harmonic transition-state theory on RPBE//rev-vdW-DF2 predicts that *CH3CHCH → *CH3CCH + *H on t-MoSi2(112) (tetragonal phase, Si-terminated) (remark: the surface itself rearranges; the saddle is mainly another motion than the bond's breaking) has a log10 of the forward rate constant in s⁻¹ (200 °C) of -9.1, a log10 of the forward rate constant in s⁻¹ (300 °C) of -5.6, a log10 of the forward rate constant in s⁻¹ (400 °C) of -3.2 and a log10 of the backward rate constant in s⁻¹ (300 °C, per site at unit coverages) of -1.0. harmonic transition-state theory on optB88-vdW//rev-vdW-DF2 predicts that the reaction Ru(tmm)(CO)3* → Ru(tmm)(CO)2* + CO* on Ru(0001) precovered with 7.5 NH per nm² (1.59 nm² cell, tmm: trimethylenemethane) (remark: the same calculation in rev-vdW-DF2 missed its lab check on clean surfaces' barriers; the barrier may be too high, as the path starts above the reactants' lowest state; an earlier saddle may be higher; may be too fast, as any rise to the separated fragments isn't counted) has a log10 of the forward rate constant in s⁻¹ (200 °C) of 8.2, a log10 of the forward rate constant in s⁻¹ (300 °C) of 9.2, a log10 of the forward rate constant in s⁻¹ (400 °C) of 9.9 and a log10 of the reaction probability per collision from the gas (300 °C, if the layer doesn't block it) of 0.0. harmonic transition-state theory on rev-vdW-DF2 gives the surface reaction CH3CH2OH(ads) + F(ads) → CH3CH2O(ads) + HF(ads) on Ir(111) bearing 11.6 preadsorbed F per nm² (in-plane cell area 1.03 nm²) (remark: this method missed its lab check on clean surfaces' barriers; only an estimate, as no saddle converged; may be too fast, as any rise to the separated fragments isn't counted) a log10 of the forward rate constant in s⁻¹ (200 °C, per site at unit coverages) of 10.5, a log10 of the forward rate constant in s⁻¹ (300 °C, per site at unit coverages) of 11.0 and a log10 of the forward rate constant in s⁻¹ (400 °C, per site at unit coverages) of 11.3. harmonic transition-state theory on rev-vdW-DF2 predicts that Al(C2H5)Cl* dissociation to Al(C2H5)* + Cl* on the RhAl(110) surface exposing both Al and Rh (remark: this method missed its lab check on barriers) has a log10 of the forward rate constant in s⁻¹ (200 °C) of 11.9, a log10 of the forward rate constant in s⁻¹ (300 °C) of 12.0, a log10 of the forward rate constant in s⁻¹ (400 °C) of 12.2 and a log10 of the backward rate constant in s⁻¹ (300 °C, per site at unit coverages) of 11.9. harmonic transition-state theory on RPBE//rev-vdW-DF2 gives the reaction Mo((CH3)3CN)* → Mo(CH3C(CH2)(CH3)N)* + H* on Mo(321) a log10 of the forward rate constant in s⁻¹ (200 °C) of 4.7, a log10 of the forward rate constant in s⁻¹ (300 °C) of 6.1, a log10 of the forward rate constant in s⁻¹ (400 °C) of 7.0 and a log10 of the backward rate constant in s⁻¹ (300 °C, per site at unit coverages) of 6.7. harmonic transition-state theory on rev-vdW-DF2 predicts that the reaction SiH2Cl* → SiH2* + Cl* on Si-terminated C54-TiSi2(111) (remark: this method missed its lab check on barriers) has a log10 of the forward rate constant in s⁻¹ (200 °C) of 11.1, a log10 of the forward rate constant in s⁻¹ (300 °C) of 11.4, a log10 of the forward rate constant in s⁻¹ (400 °C) of 11.5 and a log10 of the backward rate constant in s⁻¹ (300 °C, per site at unit coverages) of 11.3. harmonic transition-state theory on RPBE//rev-vdW-DF2 predicts that the reaction CHCCHCHCC* → CHCCH* + CHCC* on Si-terminated PtSi(011) (axes b < a < c) has a log10 of the forward rate constant in s⁻¹ (200 °C) of -13.9, a log10 of the forward rate constant in s⁻¹ (300 °C) of -9.1, a log10 of the forward rate constant in s⁻¹ (400 °C) of -5.8 and a log10 of the backward rate constant in s⁻¹ (300 °C, per site at unit coverages) of -2.2. harmonic transition-state theory on RPBE//rev-vdW-DF2 predicts that the reaction of surface-bound MoO(NH2)(OH) with one hydrogen adatom that leaves MoO(NH2) and H2O adsorbed on the Mo/N-terminated (001) face of beta-phase Mo2N (remark: the saddle is only one stage's, and another may be higher; a much lower path may exist; DFT didn't follow the whole path) has a log10 of the forward rate constant in s⁻¹ (200 °C, per site at unit coverages) of -4.1, a log10 of the forward rate constant in s⁻¹ (300 °C, per site at unit coverages) of -1.2, a log10 of the forward rate constant in s⁻¹ (400 °C, per site at unit coverages) of 0.9 and a log10 of the backward rate constant in s⁻¹ (300 °C, per site at unit coverages) of 3.6. harmonic transition-state theory on r2SCAN+rVV10//rev-vdW-DF2 gives the dissociation step *CCHCHCHC → *CHCHC + *CHC on the (211) facet of Rh (remark: the same calculation in rev-vdW-DF2 missed its lab check on barriers; the slab's lower magnetic state isn't used) a log10 of the forward rate constant in s⁻¹ (200 °C) of 1.6, a log10 of the forward rate constant in s⁻¹ (300 °C) of 3.7, a log10 of the forward rate constant in s⁻¹ (400 °C) of 5.1 and a log10 of the backward rate constant in s⁻¹ (300 °C, per site at unit coverages) of 0.5. harmonic transition-state theory on rev-vdW-DF2 gives the reaction Ta((CH3)3CN)(N(CH3)2)3* → Ta(CH3C(CH2)(CH3)N)(N(CH3)2)3* + H* on Al-terminated Al3Ta(110) (remark: this method missed its lab check on barriers) a log10 of the forward rate constant in s⁻¹ (200 °C) of 0.0, a log10 of the forward rate constant in s⁻¹ (300 °C) of 2.2, a log10 of the forward rate constant in s⁻¹ (400 °C) of 3.8, a log10 of the backward rate constant in s⁻¹ (300 °C, per site at unit coverages) of 2.7 and a log10 of the reaction probability per collision from the gas (300 °C) of 0.0. harmonic transition-state theory on r2SCAN+rVV10//rev-vdW-DF2 gives Al(CH2CHCH2)I2* dissociation to Al(CH2CHCH2)I* + I* on the IrAl(110) surface exposing both Al and Ir (remark: the same calculation in rev-vdW-DF2 missed its lab check on barriers) a log10 of the forward rate constant in s⁻¹ (200 °C) of 9.9, a log10 of the forward rate constant in s⁻¹ (300 °C) of 10.3, a log10 of the forward rate constant in s⁻¹ (400 °C) of 10.5, a log10 of the backward rate constant in s⁻¹ (300 °C, per site at unit coverages) of 9.5 and a log10 of the reaction probability per collision from the gas (300 °C) of 0.0. harmonic transition-state theory on RPBE//rev-vdW-DF2 gives the surface reaction SiN(CH3)2* → N(CH3)2* + Si* on the Si-terminated TaSi2(10-12) surface a log10 of the forward rate constant in s⁻¹ (200 °C) of 2.4, a log10 of the forward rate constant in s⁻¹ (300 °C) of 4.2, a log10 of the forward rate constant in s⁻¹ (400 °C) of 5.4 and a log10 of the backward rate constant in s⁻¹ (300 °C, per site at unit coverages) of 6.4. harmonic transition-state theory on optB88-vdW//rev-vdW-DF2 gives Al(N(CH3)2)(C2H5)2* → Al(C2H5)2* + N(CH3)2* over the Al/Sc-terminated Al3Sc (111) surface (remark: the same calculation in rev-vdW-DF2 missed its lab check on barriers) a log10 of the forward rate constant in s⁻¹ (200 °C) of 6.7, a log10 of the forward rate constant in s⁻¹ (300 °C) of 7.9, a log10 of the forward rate constant in s⁻¹ (400 °C) of 8.7, a log10 of the backward rate constant in s⁻¹ (300 °C, per site at unit coverages) of 8.6 and a log10 of the reaction probability per collision from the gas (300 °C) of 0.0. harmonic transition-state theory on rev-vdW-DF2 predicts that SiCl2N(C(CH3)(NCH3))(CH3)* → SiClN(C(CH3)(NCH3))(CH3)* + Cl* on the Ni-terminated δ-Ni2Si(100) surface (b < a < c) (remark: this method missed its lab check on barriers) has a log10 of the forward rate constant in s⁻¹ (200 °C) of 9.3, a log10 of the forward rate constant in s⁻¹ (300 °C) of 9.8, a log10 of the forward rate constant in s⁻¹ (400 °C) of 10.1 and a log10 of the backward rate constant in s⁻¹ (300 °C, per site at unit coverages) of 6.5. harmonic transition-state theory on r2SCAN+rVV10//rev-vdW-DF2 gives the decomposition CH3O* → CH3* + O* over MnP-structured RhSi (011), Si termination, axes b < a < c (remark: the same calculation in rev-vdW-DF2 missed its lab check on barriers) a log10 of the forward rate constant in s⁻¹ (200 °C) of -12.5, a log10 of the forward rate constant in s⁻¹ (300 °C) of -8.1, a log10 of the forward rate constant in s⁻¹ (400 °C) of -5.1 and a log10 of the backward rate constant in s⁻¹ (300 °C, per site at unit coverages) of -7.4. harmonic transition-state theory on rev-vdW-DF2 predicts that surface decomposition of C2H5* to C2H4* + H* on the Si termination of NiSi2(111) (remark: this method missed its lab check on barriers) has a log10 of the forward rate constant in s⁻¹ (200 °C) of -4.1, a log10 of the forward rate constant in s⁻¹ (300 °C) of -1.1, a log10 of the forward rate constant in s⁻¹ (400 °C) of 1.1 and a log10 of the backward rate constant in s⁻¹ (300 °C, per site at unit coverages) of 3.7. harmonic transition-state theory on optB88-vdW//rev-vdW-DF2 gives decomposition of adsorbed CCCCC to adsorbed CCCC and adsorbed atomic carbon on Al-terminated Al3Ti(110) (remark: the same calculation in rev-vdW-DF2 missed its lab check on barriers) a log10 of the forward rate constant in s⁻¹ (200 °C) of 2.7, a log10 of the forward rate constant in s⁻¹ (300 °C) of 4.5, a log10 of the forward rate constant in s⁻¹ (400 °C) of 5.8 and a log10 of the backward rate constant in s⁻¹ (300 °C, per site at unit coverages) of 9.6. harmonic transition-state theory on optB88-vdW//rev-vdW-DF2 predicts that the reaction Ti(N(CH3)2)2Cl2* + Al(CH3)2* → Ti(N(CH3)2)2Cl* + Al(CH3)2Cl* on Al-terminated γ-TiAl(110) (remark: the same calculation in rev-vdW-DF2 missed its lab check on barriers) has a log10 of the forward rate constant in s⁻¹ (200 °C, per site at unit coverages) of 5.9, a log10 of the forward rate constant in s⁻¹ (300 °C, per site at unit coverages) of 6.9, a log10 of the forward rate constant in s⁻¹ (400 °C, per site at unit coverages) of 7.6 and a log10 of the backward rate constant in s⁻¹ (300 °C, per site at unit coverages) of 5.1. harmonic transition-state theory on r2SCAN+rVV10//rev-vdW-DF2 predicts that AlH(CH3)2* dissociation to Al(CH3)2* + H* on the NiAl(110) surface exposing both Al and Ni (remark: the same calculation in rev-vdW-DF2 missed its lab check on barriers) has a log10 of the forward rate constant in s⁻¹ (200 °C) of 13.0, a log10 of the forward rate constant in s⁻¹ (300 °C) of 13.1, a log10 of the forward rate constant in s⁻¹ (400 °C) of 13.1, a log10 of the backward rate constant in s⁻¹ (300 °C, per site at unit coverages) of 11.3 and a log10 of the reaction probability per collision from the gas (300 °C) of 0.0. harmonic transition-state theory on RPBE//rev-vdW-DF2 predicts that cyclo[CCH2CH2CHCHCHCH2CH]* to cyclo[CCH2CHCHCHCHCH2CH]* + H* over Al-terminated θ-CuAl2(001) has a log10 of the forward rate constant in s⁻¹ (200 °C) of 0.8, a log10 of the forward rate constant in s⁻¹ (300 °C) of 3.0, a log10 of the forward rate constant in s⁻¹ (400 °C) of 4.5 and a log10 of the backward rate constant in s⁻¹ (300 °C, per site at unit coverages) of 4.2. harmonic transition-state theory on rev-vdW-DF2 predicts that the reaction CHCHCH2O* + O* → CCHCH2O* + OH* on the Co(0001) surface (remark: this method missed its lab check on barriers) has a log10 of the forward rate constant in s⁻¹ (200 °C, per site at unit coverages) of 3.8, a log10 of the forward rate constant in s⁻¹ (300 °C, per site at unit coverages) of 5.5, a log10 of the forward rate constant in s⁻¹ (400 °C, per site at unit coverages) of 6.7 and a log10 of the backward rate constant in s⁻¹ (300 °C, per site at unit coverages) of 5.5. harmonic transition-state theory on rev-vdW-DF2 predicts that SiClF* dissociation to SiF* + Cl* on the Ti5Si3(0001) surface exposing both Si and Ti (remark: this method missed its lab check on barriers; the program warned about an electronic state; the barrier may be too low, as DFT didn't follow the whole path) has a log10 of the forward rate constant in s⁻¹ (200 °C) of 8.2, a log10 of the forward rate constant in s⁻¹ (300 °C) of 9.1, a log10 of the forward rate constant in s⁻¹ (400 °C) of 9.7 and a log10 of the backward rate constant in s⁻¹ (300 °C, per site at unit coverages) of 1.1.